Calculated properties

Y2O5C (space group Cmcm, no. 63) / r2SCAN+D4 / K_0 137 GPa
(001) Zn9Ni3Y surface (space group C2/m, no. 12) / RPBE / adsorption energy of atomic hydrogen at the GGA-RPBE level -0.20 eV / RPBE adsorption energy of CH3 0.68 eV / RPBE adsorption energy of H relative to that of CH3 -0.89 eV
AlGe14As (space group R3m, no. 160) / r²SCAN / formation energy from the elements -0.01 eV/atom
(111) VBr3 surface (space group Fddd, no. 70) / r²SCAN (remark: on (111), O next to V, H to Br) / r2SCAN dissociative adsorption energy of H2O (adjacent fragments) -0.01 eV
LiMg5Nb5O21S (space group P1, no. 1) / r2SCANh / mean atomic volume 12.6 Å^3/atom
Bi4RhNi (space group P2/m, no. 10) / r2SCAN+rVV10 / formation energy from the elements -0.10 eV/atom
Au (space group P4132, no. 213) / r2SCAN+rVV10 / formation energy from the elements 0.07 eV/atom
WTa2O8 (space group Pma2, no. 28) / HSE06 / theoretical direct band gap 4.15 eV
BeHgGe2As4 (space group I-4) / r2SCAN+rVV10 / ρ_calc 6.13 g/cm³ / E_hull (compound itself excluded from the hull) 60 meV/atom / atomization energy per atom 3.21 eV/atom
CuTe (space group P63mc, no. 186) / r2SCAN+rVV10 / K_0 63 GPa
(011) SnBaS3 surface (space group Pnma, no. 62) / r2SCAN+rVV10 / surface energy per unit area 0.56 J/m^2
(001) Ac3Ba2AsS4 surface (space group I4/mmm, no. 139) / r²SCAN / surface energy per unit area 0.36 J/m^2